Calculated properties

[DFT-PBEsol] Ni₂Sn₃ (space group P3̄m1): volume = 18.6 Å³ per atom
[sX-LDA] AlSb (space group P4₂/mnm): onset of strong absorption (10 per μm) = 2.450 eV, reflectance at 589 nm = 34.80 %, refractive index at 589 nm = 3.873, extinction coefficient at 589 nm = 0.122, refractive index at 193 nm = 0.773, extinction coefficient at 193 nm = 2.388 [measured: AlSb (F-43m): refractive index = 3.4 (approximate)]